DFT results

C3Ge5 [P3m1] by PET-OMat-S (machine-learned potential) (remark: without LO-TO splitting) -> highest phonon wavenumber at q = 0 (without LO–TO splitting) 894 cm-1